DFT results

compound & space group & case & theory & remark & result \\
\hline
WC-type molybdenum mononitride & P-6m2, #187 & (11-20) facet, 5.7 Å thick & r²SCAN & doubtful: it includes the strain energy of another functional's geometry & surface energy per unit area 2.04 J/m² \\
cerussite (lead carbonate) & - & (010) facet, 10.5 Å thick & SCAN & - & valence band maximum below the vacuum level 7.14 eV \\
orthorhombic CaAg & Cmcm, #63 & (100) facet, 8.2 Å thick & PBEsol & - & electronic density of states near the Fermi level (within about 0.2 eV) 0.614 states/eV per atom \\
triclinic Zr₂SnSiO₈ & P-1, #2 & - & r²SCAN & doubtful & conduction-band effective mass 1.21 mₑ \\
SnGeSi2O8 & P3 & - & r²SCAN & - & conduction-band effective mass 0.59 mₑ \\
orthorhombic SnPtS₄ & Imma, #74 & neutral tin on the platinum site (Sn_Pt), calculated in a cell of 24 atoms & PBEsol & - & mean radial shift ⟨Δr⟩ of the defect's first neighbours (negative if inward) 0.182 Å; maximum atomic displacement in the host lattice 0.202 Å \\
monoclinic Ga₂Al₃Sb₅ & Cm, #8 & (010) facet, 6.6 Å thick & PBE+D3(BJ) & doubtful: the gap is so narrow that the bands may be crossed or inverted & calculated min. direct gap 0.510 eV \\
monoclinic cobalt monogermanide & C2/m, #12 & (100) facet, 11.4 Å thick & LDA & - & electronic density of states near the Fermi level (within about 0.2 eV) 0.724 states/eV per atom \\
hexagonal WNbO₄ & P-6m2, #187 & antimony-on-niobium substitution (Sb_Nb), 1 of 4 replaced & LDA & doubtful: it includes the strain energy of another functional's geometry & substitutional energy 6.57 eV \\
orthorhombic CoNiGeSi & Pmm2, #25 & (110) facet, 4.4 Å thick & r²SCAN & - & electronic density of states near the Fermi level (within about 0.2 eV) 0.763 states/eV per atom \\
HgMgSeTe & R3m & (11-20) surface, 13.5 Å film & PBEsol & - & valence band maximum below the vacuum level 5.30 eV \\
rhombohedral scandia & R-3c, #167 & (10-11) facet, 8.9 Å thick & rigid-ion Morse (force field) & - & surface energy per unit area 2.12 J/m² \\
tetragonal Ti₂AgCu & P4mm, #99 & (110) facet, 4.5 Å thick & PBEsol & - & average nearest-neighbor distance ⟨d_NN⟩ 2.534 Å; height difference between the highest and lowest nuclei in the film 2.508 Å; min. internuclear distance 2.447 Å \\
trigonal K₅NaSb₂ & P3m1, #156 & - & r²SCAN & - & V/N 41.1 Å^3/atom \\
orthorhombic Pb₃Se₂Te & Immm, #71 & (001) facet, 19.8 Å thick & PBEsol & - & surface energy per unit area 0.45 J/m² \\
GeSi5N8 & I-4 & neutral Si vacancy (site 1 of 2), 28-atom cell & PBE+D3 & - & total magnetic moment per cell 4 Bohr magnetons; largest atomic spin magnetic moment 0.787 Bohr magnetons \\